compound, space group, case, method, "calculated direct gap Eg,dir [eV]"
hexagonal Al₂BN₃, No. 186, at a pressure of 8 GPa, r²SCAN, 5.457